{"compound": "rhombohedral Ge2Te3(01-18) surface", "space_group": "R-3m, No. 166", "method": "r2SCAN+rVV10", "E_vac − EF [eV]": 5.0}